| Formula | System | Functional | Remark | Stable charge state across the 4H-SiC band gap [e] |
|---|---|---|---|---|
| O vacancy near the interface of nitrided SiO2 on 4H-SiC(11-20) | d = 5.3 Å from interface 1 into a-SiO2, local coordination 2 × Si | TASK | one site in one model; shallow levels aren't counted | 0.00 |